DFT results

H6IrPbRb in F-43m by r2SCAN+rVV10 (remark: doubtful) → hole mass (harmonic mean over directions) 1.389 m_e
Cu2S4SiSr in I-42m by MACE-MPA-0 (machine-learned potential) (remark: doubtful: it relaxed to a cell whose proportions differ from the given one's by over 8%) → volume 20.6 Å³/atom
Ca2LaNbO6 in R3, at 8 gigapascals by mBEEF → calculated smallest direct gap 4.444 eV
ordered Ga0.5Al0.5Sb in Pmc21 by PBEsol → longitudinal speed of sound in a polycrystal 4.343 km/s, transverse speed of sound in a polycrystal 2.460 km/s, elastic Debye temperature 265.6 K
CHfN3Ta3 in Pm-3m by PET-OMAD-S (machine-learned potential) → lowest optical phonon at the zone centre (negative if imaginary) -93.34 cm⁻¹
ordered AgCl0.75Br0.25 in I-42m by PBEsol (remark: doubtful) → mean electronic relative permittivity 4.417, long-wavelength refractive index (mean over directions) 2.102
GeNi3 in P63/mmc by PET-OMat-S (machine-learned potential) → volume 11.4 Å³/atom
Au5Mg4Nb2Pd in I4/mmm by PBEsol → bulk modulus 122 GPa
KGaTe2 in I-42d by r²SCAN → lowest optical phonon at the zone centre (negative if imaginary) 34.02 cm⁻¹
BaCu3Rh2 in P6/mmm by SevenNet-0 (machine-learned potential) → elastic constant C44 58.62 GPa, Poisson's ratio (Hill average) 0.313, longitudinal speed of sound in a polycrystal 4.248 km/s, transverse speed of sound in a polycrystal 2.217 km/s, elastic Debye temperature 284.2 K
Ga4TeSe2S in Pm by HISS+SOC → calculated band gap 1.86 eV
9R copper by PBEsol → density of states within about 0.2 eV of the Fermi level 0.302 states/eV per atom, mean Fermi velocity 10.14 10⁵ m/s, Drude plasma energy (mean over directions) 8.691 eV, Drude plasma energy (in the basal plane) 8.653 eV, Drude plasma energy (along c) 8.765 eV, resistivity times mean free path, ρλ (mean over directions) 6.807 10⁻¹⁶ Ω m²; vs experiment: Cu (Fm-3m): plasma energy = 9 eV (approximate, Drude plasma energy), plasma energy = 9.3 eV (bulk, Drude parameter)